Computed values

1. cubic ZrAgZn2 (#225): r²SCAN electronic density of states near the Fermi level (within about 0.2 eV) 0.426 states/eV per atom, Fermi velocity averaged over the Fermi surface 5.434 10⁵ m/s
2. rhombohedral MgLa2CoO6 (#148), uniaxially strained by -0.8% along [0001]: SOGGA11 magnetic moment 0.10 μB per atom
3. Ir3RhCo6 (P3m1): MACE-MPA-0 (machine-learned potential) single-crystal elastic constant C44 97.65 GPa, ν_VRH 0.291, longitudinal sound velocity vl (polycrystalline) 5.643 km s⁻¹, transverse acoustic velocity vT in polycrystalline form 3.065 km s⁻¹, Debye temperature from elastic constants 437.4 K
4. In5GaAs3Sb3 (Pmm2): GGA-PBEsol formation energy per atom -0.12 eV atom⁻¹